Computed values

Formula  Symmetry  System  Method  Remark  E_form [eV]
MgGa2GeN4  I-4, #82  neutral V_{Mg}, 40-atom cell, from the pure elements  MACE-MPA-0 (machine-learned potential)  -  5.34
In6Al  C2/m, #12  neutral In_{i}, 35-atom cell, Al-rich  PBE  -  0.62
Ta2O5  Cmmm, #65  neutral V_{O} (site 1 of 3), under -1% of biaxial strain in the (001) plane, 28-atom cell, Ta-rich  r²SCAN  doubtful: it includes the strain energy of another functional's geometry  1.87
Mo2GaC MAX phase  P63/mmc, #194  neutral N_{i}, 32-atom cell, from the pure elements  PBE  doubtful: it includes the strain energy of another functional's geometry  0.63
InGa3AlSb5  Cm, #8  neutral V_{Sb} (next to 4 Ga), 30-atom cell, from the pure elements  PBE  doubtful  2.48
SnSi5C6  P3m1, #156  neutral V_{Si} (site 1 of 5), 48-atom cell, from the pure elements  PBEsol  -  6.95
In5AlN6  P3m1, #156  neutral V_{N} (site 5 of 6), 36-atom cell, from the pure elements  SevenNet-l3i5 (machine-learned potential)  -  1.70
tetragonal Zn2TiO4  -  neutral V_{Zn} (6-fold site), 28-atom cell, from the pure elements  LDA  doubtful: it includes the strain energy of another functional's geometry  5.48